gaseous SeMeI / PBE0-D3(BJ) / Se-C distance (centre to ligand) 1.941 Å / Se-I distance (centre to ligand) 2.504 Å / intrinsic atomic orbital charge on the central Se 0.09 e / Bader charge on the central Se 0.11 e
gaseous Se(iPr)Cl / PBE0-D3(BJ) / Se-C distance (centre to ligand) 1.961 Å / Se-Cl distance (centre to ligand) 2.166 Å / intrinsic atomic orbital charge on the central Se 0.23 e / Bader charge on the central Se 0.35 e
gaseous SeEtCl / PBE0-D3(BJ) / Se-C distance (centre to ligand) 1.944 Å / Se-Cl distance (centre to ligand) 2.165 Å / intrinsic atomic orbital charge on the central Se 0.25 e / Bader charge on the central Se 0.38 e
gaseous Se(vinyl)Cl⁻, doublet, anion of: chloro(vinyl)selenium / ωB97X-D3(BJ) / Se-C distance (center to ligand) 1.880 Å / Se-Cl distance 2.789 Å / C-Se-Cl angle 87 degrees
gaseous Se(tBu)Cl, name: (tert-butyl)chloroselenium / ωB97X-D3(BJ) / Se-C distance (center to ligand) 1.964 Å / Se-Cl distance 2.160 Å / C-Se-Cl angle 100 degrees
gaseous SeMe(SMe) / PBE0-D3(BJ) / Se-C distance (centre to ligand) 1.948 Å / Se-S distance (centre to ligand) 2.173 Å / intrinsic atomic orbital charge on the central Se 0.12 e / Bader charge on the central Se 0.20 e
gaseous SeMe(SiH3) / PBE0-D3(BJ) / Se-C distance (centre to ligand) 1.958 Å / Se-Si distance (centre to ligand) 2.265 Å / intrinsic atomic orbital charge on the central Se -0.10 e / Bader charge on the central Se -0.55 e
gaseous SeMeCl⁺, doublet, cation of: chloro(methyl)selenium / ωB97X-D3(BJ) / Se-C distance 1.914 Å / Se-Cl distance 2.065 Å / C-Se-Cl angle 100 degrees